DFT results

With PBEsol+SOC, we obtain for MgFe2B2 (I4/mmm) (remark: not the ground state) a density of states within about 0.2 eV of the Fermi level of 0.490 states/eV per atom, a largest spin moment on one atom of 1.233 μB and a largest orbital moment on one atom, in size of 0.041 μB. With WC, we obtain for ordered FeSn0.5Si0.5 (P4/mmm) a density of states within about 0.2 eV of the Fermi level of 0.538 states/eV per atom and a mean Fermi velocity of 2.673 10⁵ m/s.